DFT results

[transition-state theory on optB88-vdW//r²SCAN+rVV10] model of the native oxide film on cobalt, wurtzite CoO(0001) with bridging OH at a surface density of 5.7 nm⁻², reaction RuCpEt(CO)2 → Ru(C5H5)(CO)2* + Et* (RuCpEt(CO)2 = dicarbonyl(cyclopentadienyl)(ethyl)ruthenium), 1.40 nm² supercell, gas pressure 10 Pa (remark: r2SCAN+rVV10 missed its lab check on sticking probabilities; a lower path may exist; the product can fall back, so it assumes a further step that takes 1 s; the saddle may be that of another motion; this method nearly closes the oxide's gap; with estimated vibrations): lg(r_net / s⁻¹) per site, competing pathways excluded, T = 150 °C = -13.8, lg(r_net / s⁻¹) per site, competing pathways excluded, T = 250 °C = -14.0, lg(r_net / s⁻¹) per site, competing pathways excluded, T = 350 °C = -14.2, lg(r_net / s⁻¹) per site, competing pathways excluded, T = 450 °C = -14.3
[transition-state theory on ωB97M-V//r²SCAN+rVV10] amorphous HfO2 with 6.7 OH per nm², carrying the product of Ru(dmbd)(CO)3 → Ru(dmbd)(CO)2* + CO, reaction Ru(dmbd)(CO)2* + H2 → Ru(dmbd)(CO)2(H2) (which leaves the surface), 1.19 nm² cell, gas at 10 Pa (remark: not checked against measurements; one patch of a glass that a learned potential made; the precursor's own reaction is doubtful): Arrhenius activation energy at 250 °C, relative to the adsorbed state = 0.72 eV, log10[k(250 °C)/s⁻¹] for the adsorbed precursor state reacting = 5.9, log10 of the backward rate constant (s⁻¹) at 250 °C = 8.0, Arrhenius activation energy for product desorption into the gas phase at 250 °C = 0.75 eV, log10 of the desorption rate constant of the gaseous product in s⁻¹ at 250 °C = 10.6, log10 of the reactive sticking coefficient at 250 °C = -7.4
[transition-state theory on rev-vdW-DF2//r²SCAN+rVV10] H-passivated 4H-SiC(0001) with one H atom per top-layer Si, reaction Ru(dmbd)(CO)3 → Ru(dmbd)(CO)2* + CO (Ru(dmbd)(CO)3 = tricarbonyl(2,3-dimethylbutadiene)ruthenium), 0.98 nm² supercell, gas pressure 10 Pa (remark: this method missed its lab check on sticking probabilities; on the hexagonally stacked one of this polytype's two terraces): lg(r_net / s⁻¹) per site, competing pathways excluded, T = 150 °C = -16.4, lg(r_net / s⁻¹) per site, competing pathways excluded, T = 250 °C = -13.3, lg(r_net / s⁻¹) per site, competing pathways excluded, T = 350 °C = -11.2, lg(r_net / s⁻¹) per site, competing pathways excluded, T = 450 °C = -9.6
[transition-state theory on optB88-vdW//r²SCAN+rVV10] bare Cu(111) surface, reaction AlEt3 → AlEt2* + Et* (AlEt3 = triethylaluminium) at a full inhibitor layer of butanethiol (bound by BuSH → C4H9S* + ½ H2; 6.1 per nm²), 1.48 nm² supercell, gas pressure 10 Pa (remark: not checked against measurements; a higher saddle may lie on the way; a surface atom is drawn up, over an unknown barrier; an inhibitor lifts off the surface, over an unknown barrier; from a constrained structure, not a true saddle; includes a rearrangement of the surface; the inhibitors move aside, over an unknown barrier; the product can fall back, so it assumes a further step that takes 1 s; the top may be a constrained point on the way into the layer; with estimated vibrations): lg(r_net / s⁻¹) per site, competing pathways excluded, T = 150 °C = -26.5, lg(r_net / s⁻¹) per site, competing pathways excluded, T = 250 °C = -23.9, lg(r_net / s⁻¹) per site, competing pathways excluded, T = 350 °C = -22.2
[rev-vdW-DF2//r²SCAN+rVV10] bare TiN(100) slab, reaction [C4H9S]* + TiBr4 → Br* + [C4H9S]TiBr3 at a full inhibitor layer of butanethiol (bound by BuSH → C4H9S* + ½ H2; 5.6 per nm²), supercell area of 1.78 nm² (remark: not checked against measurements; other bonds change too; the reference layer relaxed to a lower form): reaction energy between isolated reactants and isolated products = 1.61 eV
[rev-vdW-DF2//r²SCAN+rVV10] Cu2O(100) with 5.6 bridging OH per nm² (a model of copper's native oxide), reaction O-H* + HfCl4 → O-HfCl3* + HCl at a full inhibitor layer of 3-hexyne (bound by hexyne + H* → C6H11*; 2.8 per nm²), 1.43 nm² cell (remark: not checked against measurements): reaction energy between isolated reactants and isolated products = -0.40 eV
[transition-state theory on HSE06-D3(BJ)//r²SCAN+rVV10] amorphous Si3N4 surface with 4.3 NH2 nm⁻² and 4.3 NH nm⁻², tetrakis(dimethylamido)hafnium adsorbed on a full inhibitor layer of pinacolborane (bound by HBpin + H* → BC6H12O2* + H2; 1.7 per nm²), 1.16 nm² supercell, gas pressure 10 Pa (remark: not checked against measurements; one patch of a glass that a learned potential made; the slab has a lower form; with estimated vibrations): log10(equilibrium coverage) of the molecularly adsorbed species at 250 °C, as a fraction of sites and with reactions neglected = -7.5
[HSE06-D3(BJ)//r²SCAN+rVV10] amorphous SiO2 surface with an OH density of 4.1 nm⁻², reaction O-[C3H9Si]* + Ta(NtBu)(NMe2)3 → O-Ta(NtBu)(NMe2)2* + [C3H9Si]NMe2 (Ta(NtBu)(NMe2)3 = (tert-butylimido)tris(dimethylamido)tantalum) at a full inhibitor layer of (dimethylamino)trimethylsilane (bound by SiMe3(NMe2) + H* → SiC3H9* + C2H7N; 2.8 per nm²), less one molecule per cell,, supercell area of 1.45 nm² (remark: not checked against measurements; one patch of a glass that a learned potential made; the slab has a lower form): ΔE_rxn (separated reactants → adsorbed products) = 0.72 eV, reaction energy between isolated reactants and isolated products = 0.16 eV
[r²SCAN+rVV10] bare W(110) surface, reaction HfCp2Cl2 → C10H9Cl2Hf* + H* (by C-H scission; HfCp2Cl2 = dichlorobis(cyclopentadienyl)hafnium) at a full inhibitor layer of butanethiol (bound by BuSH → C4H9S* + ½ H2; 6.1 per nm²), less one molecule per cell,, supercell area of 1.48 nm² (remark: the inhibitors move aside, over an unknown barrier; the reference layer relaxed to a lower form): qB(reacting C, TS) from Bader charge analysis = -0.41 e, qB(reacting H, TS) from Bader charge analysis = -0.12 e
[optB88-vdW//r²SCAN+rVV10] Mo(110) with a (2×1) array of threefold-coordinated O adatoms at a coverage of 0.5 ML, reaction HfCl4 → HfCl3* + Cl* at a full inhibitor layer of aniline (bound by aniline → C6H6N* + ½ H2; 3.9 per nm²), less one molecule per cell,, supercell area of 1.82 nm² (remark: not checked against measurements; the top may be a constrained point on the way into the layer): ETS − E(separated reactants) = -0.31 eV
[transition-state theory on HSE06-D3(BJ)//r²SCAN+rVV10] Si0.5Ge0.5(100)-2×1 surface with one hydrogen atom bonded to each end of every dimer, reaction Si-H* + HfCp(NMe2)3 → Si-NMe2* + HfH(C5H5)(NMe2)2 (HfCp(NMe2)3 = (cyclopentadienyl)tris(dimethylamido)hafnium), 1.22 nm² supercell, gas pressure 10 Pa (remark: r2SCAN+rVV10 missed its lab check on sticking probabilities; one random arrangement of the alloy; with estimated vibrations): log10[k(250 °C)/s⁻¹] for the adsorbed precursor state reacting = 3.1
[HSE06-D3(BJ)//r²SCAN+rVV10] amorphous WO3 slab with a surface OH density of 4.1 per nm², modeling the native oxide on tungsten, MoCl5 adsorbed on a full inhibitor layer of trimethoxy(propyl)silane (bound by Si(nPr)(OMe)3 + H* → SiC5H13O2* + CH4O; 2.0 per nm²), supercell area of 1.46 nm² (remark: not checked against measurements; one patch of a glass that a learned potential made): molecular E_ads, negative for exothermic adsorption = -0.67 eV